{"formula": "α-Ga2O3 (R-3c) with 1.04 at.% of the O sublattice occupied by Cl (6.5×10^20 cm^-3)", "case": "without spin-orbit coupling, periodic arrangement of neutral dopant atoms, undoped bulk r2SCAN cell dimensions", "xc": "r2SCAN", "remark": "not checked against measurements", "penetration of the Fermi level into the conduction band [eV]": 0.880}
{"formula": "the reaction Cu(Me-amd)* → Cu(CH3NC(CH3)NCH2)* + H* on Al-terminated θ-CuAl2(001) precovered with 6.2 C2H5 per nm²", "case": "1.46 nm² cell, Me-amd: N,N'-dimethylacetamidinate", "xc": "rev-vdW-DF2", "remark": "this method missed its lab check on clean surfaces' barriers; the layer has a lower arrangement that the search missed; the surface itself rearranges; the layer rearranges into a higher form than its reference, and a lower one may exist", "transition-state energy referenced to the vapour-phase reactant [eV]": -0.98, "transition-state destabilization relative to the clean surface, both energies referenced to the gas (positive = less stable) [eV]": 2.76}
{"formula": "TiAlN2", "sg": "I4_1/amd", "case": "C at a vacancy trap on the Ti sublattice, C coordinated by 1 N, one Al_Ti antisite, host N relaxed off their lattice sites", "xc": "r2SCAN", "partial charge on carbon from Bader analysis [e]": -1.07, "QTAIM atomic basin volume of C [Å³]": 9.4}
{"formula": "4H-SiC(0001), with one OH on each top Si atom", "case": "recoil ejection of C from the surface, T = 0 K, cell area A = 0.98 nm², outward recoil ⊥ surface, C bound to 4 substrate Si atoms, height −2.67 Å relative to the topmost atom", "xc": "r2SCAN molecular dynamics", "remark": "not checked against measurements", "estimated final outward KE of ejected C following a recoil of 20.66 eV [eV]": 1.02, "estimated final outward KE of ejected C following a recoil of 24.05 eV [eV]": 5.55}
{"formula": "Si vacancy near the interface of SiO2 on the polar faces of 4H-SiC (model 4)", "case": "4H-SiC(000-1)/SiO2, C face, interface 2, 6.4 Å inside the SiC, site coordination 4 C", "xc": "HSE06", "remark": "one site in one model", "net spin magnetic moment in charge state -2 [Bohr magnetons]": 2, "shortest C–C internuclear distance across the vacancy with defect charge q = -2 [angstrom]": 3.29, "maximum on-site spin moment from Hirshfeld partitioning, on C, charge state -2 [Bohr magnetons]": 0.54}
{"formula": "alpha-Al2O3", "sg": "R-3c", "case": "Ca on Al's site, charge +2, spin 3/2, about C3 symmetry, nucleus: Al with 6 O at 1.80 to 2.13 Å, 2.13 Å from the atom with the most spin, mean of 3 alike", "xc": "HSE06", "remark": "the ground state is unsure; the isotropic part lacks core polarization", "²⁷Al isotropic hyperfine coupling constant [MHz]": -8.46, "b(²⁷Al) = (A∥ − A_iso)/2 [MHz]": 0.24}
{"formula": "zinc-blende gallium(III) arsenide", "sg": "F-43m", "case": "Si-for-As substitution neighboring a Zn-for-Ga substitution, charge -1, spin 1/2, about C3v symmetry, nucleus: Ga with 4 As at 2.45 to 2.46 Å, 6.18 Å from the atom with the most spin, mean of 3 alike", "xc": "PBEsol on HSE06 geometries", "remark": "the isotropic part lacks core polarization", "Fermi contact term for ⁶⁹Ga [MHz]": 27.2, "anisotropic part (A∥ − a_iso)/2 of the ⁶⁹Ga hyperfine interaction [MHz]": 4.91}
{"formula": "interstitial O near the interface of amorphous La2O3 on amorphous SiO2", "case": "1.8 Å into the amorphous La2O3 from interface 1, bonded to 4 La at charge +2, bonded to 4 La at charge -2, Fermi level at the VBM of amorphous La2O3, against O2 molecules", "xc": "HISS", "remark": "one site in one model; includes a wider rearrangement of the stack; the defect moves or rebonds away from this site; not converged with the cell's size; not checked against measurements", "defect formation energy in charge state -1 [eV]": 2.47, "defect formation energy in charge state -2 [eV]": 4.02}